Simulation summary

We ran LAK + Boltzmann transport with a constant mean free path on LaNiIn in P-62m (r2SCAN structure) (remark: the same calculation in r2SCAN missed its lab check; so anisotropic that a polycrystal's value can lie far from the mean) and found that its ordinary low-field Hall coefficient RH for B ∥ a at 295 K (negative for electrons) is 1.62 ×10⁻¹⁰ m³/C, its weak-field ordinary Hall constant at 295 K for a c-axis field (positive if hole-like) is 5.23 ×10⁻¹⁰ m³/C and its directional mean of the ordinary Hall coefficient for ωcτ ≪ 1 at 295 K (RH < 0 for electrons) is 2.83 ×10⁻¹⁰ m³/C.
We ran r²SCAN + Boltzmann transport with a constant mean free path on antiperovskite La3AlN in Pm-3m (r2SCAN structure) (remark: this method missed its lab check; without dispersion, so weakly bound layers or chains may lie too far apart; the bands' parts of the mean Hall coefficient nearly cancel, so unequal scattering could change even its sign) and found that its weak-field ordinary Hall coefficient at 295 K is -1.55 ×10⁻¹⁰ m³/C.